amorphous oxide of In and Ga in the atomic ratio 1:5, In atom (neighbours O at 2.05, 2.11, 2.11, 2.11 and 2.25 Å; nearest metal Ga at 2.97 Å; 2.6 Å from the defect) at interstitial H (charge +1; as a hydroxyl; nearest metals Ga at 2.5 Å, In at 2.6 Å, Ga at 2.6 Å, In at 2.6 Å and Ga at 2.7 Å); r2SCAN (remark: such values missed their lab check, which had only other elements; a learned potential made the glass); ¹¹⁵In quadrupolar coupling constant C_Q: 188 MHz; η<sub>Q</sub>: 0.72
(2×1)-reconstructed silicon (100) surface with one hydrogen atom bonded to each dimer atom, one impact of a neutral 25 eV Kr atom, normal incidence, aim point 0.1 Å from the highest-lying Si, line–atom distances 0.58 Å (H, 1.4 Å above top) and 0.10 Å (Si, at top), 0 K slab; r2SCAN molecular dynamics (remark: one trajectory, not a mean); kinetic energy of the remaining atoms at the end of the simulation (471 fs): 5.23 eV; ΔPE at the last time step (471 fs): 11.93 eV; E<sub>diss</sub> (damping into the surrounding solid, end of the 471 fs run): 4.72 eV